Simulation summary

According to r2SCAN+U, Ba2CuAlF9 [P21] has a local magnetic moment on Cu of 0.80 μB.

At the r2SCAN meta-GGA level, Mn₁₀ZrSi₂ [P2₁, #4] shows a local magnetic moment on Zr of -0.05 μB.